Computed values

compound & system & theory & remark & isotropic ²⁹Si hyperfine coupling a [MHz] & axial ²⁹Si hyperfine coupling b (A∥ = a + 2b) [MHz] \\
\hline
3C-SiC & nearest-neighbor V$_\text{Si}$–B$_\text{Si}$ pair, 3C polytype, charge -1, spin 1, about Cs symmetry, nucleus: Si with 4 C at 1.84 to 1.90 Å, 3.73 Å from the atom with the most spin, mean of 2 alike & HSE06 & the ground state is unsure; may be spin-contaminated; the isotropic part lacks core polarization & 15.1 & 0.40 \\